a Si vacancy with added H near the interface of SiO2 on the polar faces of 4H-SiC, 3.2 Å into the 4H-SiC from interface 1, the Si face, (0001), of 4H-SiC against SiO2
functional: HSE06
remark: one site in one model; the defect moves or rebonds away from this site; not checked against measurements
binding energy E_b referenced to an isolated H atom, positive for a bound state, with the defect charge unchanged at +2: 2.23 eV
binding energy E_b referenced to an isolated H atom, positive for a bound state, with the defect charge unchanged at +1: 3.44 eV
H binding energy E_b (free-atom reference, positive if bound, E_F at 4H-SiC midgap): 3.63 eV

O vacancy with added H near the amorphous Al2O3/amorphous InGa3Zn2O8 interface, 5.2 Å into the amorphous Al2O3 from interface 1
functional: r²SCAN
remark: one site in one model; a lower structure may be missing; the passivant doesn't stay bonded at the defect; not checked against measurements
binding energy E_b referenced to an isolated H atom, positive for a bound state, with the defect charge unchanged at +2: 1.48 eV
energy released on binding a free H atom, with the Fermi level at the valence-band maximum of amorphous InGa3Zn2O8: 4.51 eV
dissociation energy for release of a free H atom, E_F at midgap of a-InGa3Zn2O8: 3.66 eV

O dangling bond (backed by one Si) with added H near the interface of SiO2 on Si(001) (model 3), 5.4 Å into the amorphous SiO2 from interface 1
functional: r²SCAN
remark: one site in one model; a lower structure may be missing; the same calculation in HSE06 missed its lab check
binding energy relative to an isolated H atom with the Fermi level at the Si valence band maximum (positive = bound): 4.99 eV
binding energy E_b with respect to a free H atom (E_F at Si mid-gap, E_b > 0 if bound): 4.61 eV
BE relative to gas-phase atomic H (E_C − E_F = 0 in Si, positive = favorable binding): 4.23 eV

O vacancy with added H near the amorphous SiO2/amorphous InGaZnO4 interface, 1.3 Å into the amorphous InGaZnO4 from interface 1
functional: r²SCAN
remark: one site in one model; a lower structure may be missing; the passivant doesn't stay bonded at the defect; includes a wider rearrangement of the stack; not checked against measurements
binding energy E_b referenced to an isolated H atom, positive for a bound state, with the defect charge unchanged at +2: 1.85 eV
energy released on binding a free H atom, with the Fermi level at the valence-band maximum of amorphous InGaZnO4: 4.68 eV
dissociation energy for release of a free H atom, E_F at midgap of a-InGaZnO4: 3.92 eV
E_b(H) at E_F = E_C of a-InGaZnO4 (vs. free H atom, E_b > 0 means bound): 3.17 eV

N replacing O, plus added H, near the interface of an amorphous Al2O3 layer on amorphous InGaZnO4, 2.7 Å into the amorphous InGaZnO4 from interface 2
functional: HSE06
remark: one site in one model; not checked against measurements
binding energy E_b referenced to an isolated H atom, positive for a bound state, with the defect charge unchanged at 0: 4.62 eV

O vacancy with added H near the amorphous Al2O3/amorphous In3GaZn2O8 interface, 0.4 Å into the amorphous Al2O3 from interface 1
functional: HISS
remark: one site in one model; not checked against measurements
binding energy E_b referenced to an isolated H atom, positive for a bound state, with the defect charge unchanged at +1: 3.88 eV

near-interfacial Mg-on-In defect (H added) in Al2O3 (amorphous) on In2O3(001) (bixbyite), 3.8 Å into the bixbyite In2O3 from interface 1
functional: HSE06
remark: one site in one model; not checked against measurements
binding energy E_b referenced to an isolated H atom, positive for a bound state, with the defect charge unchanged at 0: 4.94 eV
binding energy with respect to free atomic hydrogen for a mid-gap Fermi level in bixbyite-type In2O3 (positive means favourable): 4.38 eV
H binding energy relative to the gas-phase atom (positive when bound, electron chemical potential at the CBM of bixbyite In2O3): 3.08 eV